DFT results

* Ga-Zn-O in the amorphous phase (Ga:Zn at. ratio 2:1), Zn atom (bonded to 4 O; 2.99 Å from the defect) at interstitial H (charge +1; as a hydroxyl; nearest metals Ga at 2.3 Å, Zn at 2.4 Å, Ga at 2.5 Å, Ga at 2.5 Å and Zn at 2.6 Å): r2SCAN meta-GGA (remark: such values missed their lab check; a learned potential made the glass) ⁶⁷Zn quadrupole coupling C_Q (eQV_zz/h) -29.6 MHz, ηQ 0.32
* hydroxylated m-HfO₂(1̄11) with 2.3 terminal and 2.3 bridging OH groups per nm², band of the rock of CH3 bonded to In (the higher in wavenumber of 2 such; 2 modes per cell) at the reacting site after the step O-H* + InMe3 → O-InMe2* + CH4, supercell cross-section 1.3 nm²: DFT (PBEsol) (remark: not checked against measurements; another conformer than in r2SCAN+rVV10; noisy force constants; the product may have lower forms) out-of-plane IR intensity per cell 38 km/mol